Computed values

Calculations on CH2NH2* -> CHNH2* + H* on RhSi(011) with the MnP structure, Si-terminated, in the b < a < c setting with harmonic transition-state theory on RPBE//rev-vdW-DF2 yield a base-10 logarithm of the forward reaction rate constant in s⁻¹ at 200 °C of 6.8, a base-10 logarithm of the forward reaction rate constant in s⁻¹ at 300 °C of 8.0, a base-10 logarithm of the forward reaction rate constant in s⁻¹ at 400 °C of 8.9 and a lg(k_rev/s⁻¹) at 300 °C, site-normalised, unit coverages of 9.2.
Calculations on SiFI* → SiI* + F* on the Si-terminated NiSi2(111) surface with harmonic transition-state theory on RPBE//rev-vdW-DF2 (remark: only an estimate, as no saddle converged) yield a base-10 logarithm of the forward reaction rate constant in s⁻¹ at 200 °C of 6.1, a base-10 logarithm of the forward reaction rate constant in s⁻¹ at 300 °C of 7.3, a base-10 logarithm of the forward reaction rate constant in s⁻¹ at 400 °C of 8.1 and a lg(k_rev/s⁻¹) at 300 °C, site-normalised, unit coverages of 4.5.
Calculations on MoO2Br2* → MoO2Br* + Br* on Mo(110) precovered with 7.1 CH3/nm² (A = 1.12 nm²) with harmonic transition-state theory on optB88-vdW//rev-vdW-DF2 (remark: the same calculation in rev-vdW-DF2 missed its lab check on clean surfaces' barriers; only an estimate, as no saddle converged; may be too fast, as any rise to the separated fragments isn't counted) yield a base-10 logarithm of the forward reaction rate constant in s⁻¹ at 200 °C of 6.8, a base-10 logarithm of the forward reaction rate constant in s⁻¹ at 300 °C of 7.8, a base-10 logarithm of the forward reaction rate constant in s⁻¹ at 400 °C of 8.5 and a log10 of the reactive uptake coefficient at 300 °C, excluding site blocking by the layer of 0.0.
Calculations on the reaction Ru(chd)(CO)3* → Ru(CO)3* + chd* on Ru(0001) (chd: 1,3-cyclohexadiene) with harmonic transition-state theory on rev-vdW-DF2 (remark: this method missed its lab check on barriers; only an estimate, as no saddle converged) yield a base-10 logarithm of the forward reaction rate constant in s⁻¹ at 200 °C of -2.1, a base-10 logarithm of the forward reaction rate constant in s⁻¹ at 300 °C of 0.7, a base-10 logarithm of the forward reaction rate constant in s⁻¹ at 400 °C of 2.6, a lg(k_rev/s⁻¹) at 300 °C, site-normalised, unit coverages of -6.1 and a log10 of the reactive sticking coefficient at 300 °C of 0.0.
Calculations on the reaction Ir(CF3C(O)CC(CF3)O)(CO)2* → Ir(CO)2* + CF3C(O)CC(CF3)O* on Ir(211) with harmonic transition-state theory on optB88-vdW//rev-vdW-DF2 (remark: the same calculation in rev-vdW-DF2 missed its lab check on barriers) yield a base-10 logarithm of the forward reaction rate constant in s⁻¹ at 200 °C of 11.8, a base-10 logarithm of the forward reaction rate constant in s⁻¹ at 300 °C of 11.9, a base-10 logarithm of the forward reaction rate constant in s⁻¹ at 400 °C of 12.0 and a lg(k_rev/s⁻¹) at 300 °C, site-normalised, unit coverages of 3.5.
With harmonic transition-state theory on r2SCAN+rVV10//rev-vdW-DF2, we obtain for the reaction SiHCl2* → SiHCl* + Cl* on Ni(111) (remark: the same calculation in rev-vdW-DF2 missed its lab check on barriers) a base-10 logarithm of the forward reaction rate constant in s⁻¹ at 200 °C of 12.1, a base-10 logarithm of the forward reaction rate constant in s⁻¹ at 300 °C of 12.1, a base-10 logarithm of the forward reaction rate constant in s⁻¹ at 400 °C of 12.2 and a lg(k_rev/s⁻¹) at 300 °C, site-normalised, unit coverages of 7.0.
With harmonic transition-state theory on rev-vdW-DF2, we obtain for the surface reaction AlH(CH3)2_ads → AlH(CH3)_ads + CH3_ads at the Al/Rh-terminated (110) surface of RhAl (remark: this method missed its lab check on barriers; a bond is so stretched that an adsorbate may be little more than its pieces; only an estimate, as no saddle converged) a base-10 logarithm of the forward reaction rate constant in s⁻¹ at 200 °C of 9.4, a base-10 logarithm of the forward reaction rate constant in s⁻¹ at 300 °C of 9.8, a base-10 logarithm of the forward reaction rate constant in s⁻¹ at 400 °C of 10.1 and a lg(k_rev/s⁻¹) at 300 °C, site-normalised, unit coverages of 8.6.
Calculations on the reaction Rh(C2H4)2(acac)* + O* → Rh(CH3C(O)CHC(CH2)O)(C2H4)2* + OH* on Rh(111) (acac: acetylacetonate) with harmonic transition-state theory on r2SCAN+rVV10//rev-vdW-DF2 (remark: the same calculation in rev-vdW-DF2 missed its lab check on barriers; the slab's lower magnetic state isn't used) yield a base-10 logarithm of the per-site forward rate constant in s⁻¹ at 200 °C and unit coverages of 2.5, a base-10 logarithm of the per-site forward rate constant in s⁻¹ at 300 °C and unit coverages of 4.3, a base-10 logarithm of the per-site forward rate constant in s⁻¹ at 400 °C and unit coverages of 5.6 and a lg(k_rev/s⁻¹) at 300 °C, site-normalised, unit coverages of 1.7.
Calculations on the reaction Pt(acac)* → Pt(CH3C(O)CHC(CH2)O)* + H* on Si-terminated PtSi(011) (axes b < a < c) (acac: acetylacetonate) with harmonic transition-state theory on rev-vdW-DF2 (remark: this method missed its lab check on barriers; the barrier may be too low, as DFT didn't follow the whole path) yield a base-10 logarithm of the forward reaction rate constant in s⁻¹ at 200 °C of 2.7, a base-10 logarithm of the forward reaction rate constant in s⁻¹ at 300 °C of 4.4, a base-10 logarithm of the forward reaction rate constant in s⁻¹ at 400 °C of 5.7 and a lg(k_rev/s⁻¹) at 300 °C, site-normalised, unit coverages of 3.4.
With harmonic transition-state theory on r2SCAN+rVV10//rev-vdW-DF2, we obtain for the reaction Al(hfac)(CH3)2* → Al(hfac)(CH3)* + CH3* on Cu(111) (hfac: hexafluoroacetylacetonate) (remark: the same calculation in rev-vdW-DF2 missed its lab check on barriers) a base-10 logarithm of the forward reaction rate constant in s⁻¹ at 200 °C of 9.6, a base-10 logarithm of the forward reaction rate constant in s⁻¹ at 300 °C of 9.7, a base-10 logarithm of the forward reaction rate constant in s⁻¹ at 400 °C of 9.9, a lg(k_rev/s⁻¹) at 300 °C, site-normalised, unit coverages of 6.6 and a log10 of the reactive sticking coefficient at 300 °C of -0.9.
With harmonic transition-state theory on rev-vdW-DF2, we obtain for the reaction HBr* + O* → OH* + Br* on Mo/N-terminated β-Mo2N(001) (remark: this method missed its lab check on barriers; no saddle, as the path falls straight to the products) a base-10 logarithm of the per-site forward rate constant in s⁻¹ at 200 °C and unit coverages of 11.9, a base-10 logarithm of the per-site forward rate constant in s⁻¹ at 300 °C and unit coverages of 12.1, a base-10 logarithm of the per-site forward rate constant in s⁻¹ at 400 °C and unit coverages of 12.2 and a lg(k_rev/s⁻¹) at 300 °C, site-normalised, unit coverages of -2.8.
Calculations on CHNH_ad → CNH_ad + H_ad on TiSi2(021) (C49 phase, Si termination, axes b > c > a) with harmonic transition-state theory on optB88-vdW//rev-vdW-DF2 (remark: the same calculation in rev-vdW-DF2 missed its lab check on barriers) yield a base-10 logarithm of the forward reaction rate constant in s⁻¹ at 200 °C of 6.4, a base-10 logarithm of the forward reaction rate constant in s⁻¹ at 300 °C of 7.5, a base-10 logarithm of the forward reaction rate constant in s⁻¹ at 400 °C of 8.3 and a lg(k_rev/s⁻¹) at 300 °C, site-normalised, unit coverages of 9.2.
Calculations on SiH2F2* → SiH2F* + F* on the Si-terminated CoSi2(111) surface with harmonic transition-state theory on rev-vdW-DF2 (remark: this method missed its lab check on barriers) yield a base-10 logarithm of the forward reaction rate constant in s⁻¹ at 200 °C of 2.6, a base-10 logarithm of the forward reaction rate constant in s⁻¹ at 300 °C of 4.2, a base-10 logarithm of the forward reaction rate constant in s⁻¹ at 400 °C of 5.3, a lg(k_rev/s⁻¹) at 300 °C, site-normalised, unit coverages of 1.7 and a log10 of the reactive sticking coefficient at 300 °C of -9.3.
With harmonic transition-state theory on rev-vdW-DF2, we obtain for the reaction CH2NH* → CH2N* + H* on Si-terminated TaSi2(10-12) (remark: this method missed its lab check on barriers; the surface itself rearranges) a base-10 logarithm of the forward reaction rate constant in s⁻¹ at 200 °C of 5.4, a base-10 logarithm of the forward reaction rate constant in s⁻¹ at 300 °C of 6.8, a base-10 logarithm of the forward reaction rate constant in s⁻¹ at 400 °C of 7.8, a lg(k_rev/s⁻¹) at 300 °C, site-normalised, unit coverages of 3.3 and a log10 of the reactive sticking coefficient at 300 °C of 0.0.
With harmonic transition-state theory on optB88-vdW//rev-vdW-DF2, we obtain for TaH(CH3)3Cl* → Ta(CH3)3Cl* + H* on the Al-terminated Al3Ta(110) surface (remark: the same calculation in rev-vdW-DF2 missed its lab check on barriers) a base-10 logarithm of the forward reaction rate constant in s⁻¹ at 200 °C of 7.6, a base-10 logarithm of the forward reaction rate constant in s⁻¹ at 300 °C of 8.6, a base-10 logarithm of the forward reaction rate constant in s⁻¹ at 400 °C of 9.3 and a lg(k_rev/s⁻¹) at 300 °C, site-normalised, unit coverages of 9.4.
With harmonic transition-state theory on RPBE//rev-vdW-DF2, we obtain for CH3CH(C)NC(CH3)O(a) → CH3C(O)N(a) + CH3CHC(a) on the cobalt (0001) surface a base-10 logarithm of the forward reaction rate constant in s⁻¹ at 200 °C of 2.2, a base-10 logarithm of the forward reaction rate constant in s⁻¹ at 300 °C of 4.1, a base-10 logarithm of the forward reaction rate constant in s⁻¹ at 400 °C of 5.5 and a lg(k_rev/s⁻¹) at 300 °C, site-normalised, unit coverages of -0.3.